We ran r2SCAN + a Boltzmann-Landauer line model on a polycrystalline CsCl-type RuAl interconnect line with no liner (trench twice as deep as wide, 295 K, diffuse walls, grains as long as the conductor is wide) (remark: not checked against measurements; some of the line model's inputs missed their lab checks; the grain boundaries' resistance may not be converged; a grain boundary is taken without spin, though a magnetic state lies lower; another form of a grain boundary would change it) and found that its total electrical resistivity, 8 nm wide trench is 30.6 micro-ohm cm, its total electrical resistivity, 10 nm wide trench is 25.7 micro-ohm cm, its total electrical resistivity, 15 nm wide trench is 19.3 micro-ohm cm, its total electrical resistivity, 20 nm wide trench is 16.1 micro-ohm cm and its total electrical resistivity, 50 nm wide trench is 10.4 micro-ohm cm.
We ran B2GP-PLYP-D3(BJ)//ωB97X-D3(BJ) on the gas-phase ion-pair formation e⁻ + MgCp(SH) → MgCp⁺ + SH⁻ + e⁻ (remark: not checked against measurements) and found that its 0 K thermochemical threshold energy is 7.99 eV.
We ran rev-vdW-DF2 on bond scission in cyclo[CH(SiI2)CHCHCHCH]* giving (Cp)* and SiI2* on the Si-terminated (210) facet of TiSi (cell edges b < c < a) (remark: this method missed its lab check; close to its periodic image, so may depend on the cell's size; the saddle is mainly another motion than the bond's breaking; further bonds break past the saddle) and found that its intrinsic activation energy of the surface step, from the adsorbed reactant is 0.19 eV.
When the arsenic vacancy in the gallium core of the 90° Shockley partial in cubic GaAs (gallium arsenide) in F-43m (Burgers vector 1/6⟨112⟩, line along ⟨110⟩, glide plane (111), core structure: glide set, with the double-period reconstruction, one defect per 16.0 Å of line) is calculated with r2SCAN (remark: this method missed its lab check in Si; includes the potential of a charged line, which depends on the cell), the binding energy to the dislocation (positive = attractive) at a Fermi level 0.21 eV above the VBM is 1.62 eV and the binding energy to the dislocation (positive = attractive) at a Fermi level 0.82 eV above the VBM is 1.25 eV.
When an isolated pair of neutral P and Mn atoms (lowest electronic state found, relative to the separate atoms) is calculated with scalar-relativistic r2SCAN (remark: not checked against measurements), the energy relative to the separated atoms at R = 0.2 Å is 7228.2 eV, the energy relative to the separated atoms at R = 0.25 Å is 4628.0 eV, the energy relative to the separated atoms at R = 0.3 Å is 3037.0 eV, the energy relative to the separated atoms at R = 0.35 Å is 2056.9 eV, the energy relative to the separated atoms at R = 0.4 Å is 1445.1 eV and the energy relative to the separated atoms at R = 0.45 Å is 1045.2 eV.
When the band of the Si-O stretch of OH bonded to Si (mixed with the motion of the slab's own bonds; the higher in wavenumber of 2 such; one mode per cell) at the reacting site before the step O-H* + Si(nPr)Cl3 → O-Si(nPr)Cl2* + HCl on a-SiO2 (4.1 OH/nm²) (A_cell = 1.5 nm²) is calculated with rev-vdW-DF2 (remark: one small patch, and a learned potential made the glass), the d_avg of the bonds involved in the stretching mode is 1.634 angstrom.
When dissociative electron attachment to gas-phase AlH(SiH3) producing AlH⁻ and SiH3 is calculated with r2SCAN-D4//ωB97X-D3(BJ) (remark: not checked against measurements), the 0 K thermochemical threshold energy is 1.30 eV.
When a C atom (bonded to 3 H and C; 0.8 Å above the adsorbate-free surface's top heavy atom) of intact adsorbed acetylacetone (enol) on OH-terminated amorphous Al2O3 (7.2 OH nm⁻²) (areal coverage of 0.90 per square nanometer) is calculated with r2SCAN+rVV10 (remark: one small patch, and a learned potential made the glass; the surface is metastable, as it has a lower form), the length of the shortest carbon–hydrogen bond is 1.09 angstrom, the longest C–H bond length is 1.10 angstrom and the bond length d(C-C) is 1.48 angstrom.
When interstitial Hf in monoclinic HfO2 in P21/c (charge +3, spin 1/2, about C1 symmetry) is calculated with HSE06, the total net spin on hafnium atoms is 0.74 electrons and the total net spin on oxygen atoms is 0.26 electrons.
When one Na atom on free-standing monolayer h-BN with a four-atom hole (one N and its three neighbours) whose 6 rim atoms each carry one H is calculated with rev-vdW-DF2 on r2SCAN+rVV10 geometries (remark: not checked against measurements), the penetration barrier through the sheet from the landing site is 1.24 eV.
We ran one-shot HSE06 on r2SCAN+rVV10 orbitals and geometries on a free-standing (100) film of 6 cation layers cut from rutile (P42/mnm) TiO2 (at +2% biaxial strain, bare) (remark: not checked against measurements) and found that its surface energy (mean of both faces, relative to the equally strained crystal) is 0.69 J/m².
When the gas-phase dissociative ionization e⁻ + Mo(CO)5(CNMe) → Mo(CO)4(CNMe)⁺ + CO + 2 e⁻ (CNMe: methyl isocyanide) is calculated with r2SCAN-D4//ωB97X-D3(BJ) (remark: not checked against measurements), the 0 K thermochemical threshold energy is 9.35 eV.
When a free pair of neutral copper and rhenium atoms (pair energy minus the sum of the isolated-atom energies, lowest state found) is calculated with scalar-relativistic r2SCAN (remark: not checked against measurements), the energy relative to the separated atoms at R = 0.8 Å is 420.2 eV and the energy relative to the separated atoms at R = 0.9 Å is 246.9 eV.
When O⁻ production by DEA to gas-phase AlO(OH) with Al(OH) as the neutral fragment is calculated with B2GP-PLYP-D3(BJ)//ωB97X-D3(BJ) (remark: not checked against measurements), the 0 K thermochemical threshold energy is 3.02 eV.
When interstitial N next to interstitial N in diamond cubic Si in Fd-3m (charge 0, C2h symmetry, local vibrational mode: the 8th highest of 8, mostly of atoms other than the defect's N and N) is calculated with r2SCAN, the harmonic frequency is 533 cm^-1.
We ran rev-vdW-DF2//r2SCAN+rVV10 on the reaction Sb (second layer) + Ge (top layer) → Sb (top layer) + Ge (second layer) (direct exchange between the top two layers; the two bonded atoms swap places directly, with no adatom or vacancy to help) on clean Si(001)-2×1, with its top layer of Ge (2.36 nm² cell) (remark: not checked against measurements) and found that its reaction energy (negative = exothermic) is -0.53 eV and its ΔE to the best-site product found is -0.68 eV.